When NbSnS₂Se₂ in P3̄m1, No. 164 is calculated with rev-vdW-DF2, the energy of formation is -0.66 eV per atom.

We ran SevenNet-l3i5 (machine-learned potential) on Pt3Cu5 in Cmmm and found that its volume is 13.4 Å³ per atom.

We ran DFT-PBEsol on Ba2HfTaO6 in P4/mmm (-2% biaxial strain in the (110) plane) and found that its density of states within about 0.2 eV of the Fermi level is 0.219 states/eV per atom, its energy relative to the unstrained cell is 15.43 meV/atom and its mean in-plane stress, positive in tension is -9.008 GPa.

When HgPbF6 in R-3 is calculated with r2SCAN+rVV10, the theoretical smallest direct gap is 1.870 eV.

When Al₆NAs₅ in R3, No. 146 is calculated with DFT-r2SCAN, the elastic constant C13 is 39.04 GPa, the elastic constant C33 is 185.4 GPa, the elastic constant C44 is 40.73 GPa, the Poisson's ratio (Hill average) is 0.259, the Vickers hardness (empirical estimate) is 7.556 GPa and the longitudinal speed of sound in a polycrystal is 6.365 km/s.

When Cs₃RbOCl₂ in Immm, No. 71 is calculated with DFT-r2SCAN (remark: doubtful), the hole mass (harmonic mean over directions) is 0.964 m_e.

When V₆RhGa in Pm3̄, No. 200 is calculated with DFT-r2SCAN, the volume is 13.4 Å³ per atom.

We ran DFT-r2SCAN on TaRu4Al3 in P4/mmm and found that its elastic constant C33 is 414.4 GPa, its elastic constant C44 is 118.9 GPa, its Poisson's ratio (Hill average) is 0.275, its longitudinal speed of sound in a polycrystal is 6.389 km/s, its transverse speed of sound in a polycrystal is 3.559 km/s and its elastic Debye temperature is 490.9 K.